compound; symmetry; case; theory; remark; result; experiment
LiAl2; Fm-3m; -; LDA; -; calculated band gap 0.00 eV; -
gamma-Ba₄Ta₂O₉; P6₃/m; at 12 GPa; optPBE-vdW; -; calculated band gap 4.05 eV; -
Sr₄PdCuZn₂; P6̄2m; -; r²SCAN; -; "density 4.082 g/cm³; mean distance to the nearest neighbour 2.879 Å; lattice constant a 7.574 Å; lattice constant c 16.00 Å"; -
TaPt₂Cu; P4/mmm; -; LAK; -; calculated band gap 0.00 eV; -
Rb₂SrCaAsP; Pm; uniaxially strained by +3% along [100]; r²SCAN; -; volume 36.8 Å³/atom; -
TcF₆; P3̄1m; -; r²SCAN+D3(BJ); -; "density 3.829 g/cm³; mean distance to the nearest neighbour 1.826 Å; lattice constant a 4.841 Å; lattice constant c 4.527 Å; mean distance from the Tc site to its 6 nearest neighbours 1.826 Å"; TcF6 (Im-3m): density 3 g/cm³
WTiO4; I41md; +1.6% biaxial strain in the (001) plane; PBEsol+DMFT; -; "largest lasting moment of a d shell in the paramagnet 0.080 μB; largest instantaneous moment of a d shell 1.225 μB; mass enhancement of the quasiparticles 1.046"; -
ZnCl₂; -; freestanding sheet, -0.75% in-plane biaxial strain; PET-OMAD-S (machine-learned potential); without LO-TO splitting; highest zone-center phonon frequency 272 cm-1; -
LaCrCl2F4; I4/mmm; -1% biaxial strain in the (001) plane; GGA-PBEsol; -; net magnetic moment 0.38 μB/atom; -
Ir₅Ge; C2/m; -; r²SCAN; doubtful: it includes the strain energy of another functional's geometry; formation energy 0.08 eV/atom; -
NbMoC₂; P6̄m2; -; GGA-PBEsol; without LO-TO splitting; highest zone-center phonon frequency 714 cm-1; -
WMo₂TiSe₈; P3m1; uniaxially strained by +2.4% along [112̄0]; HSE06+D3(BJ); -; volume 19.5 Å³/atom; -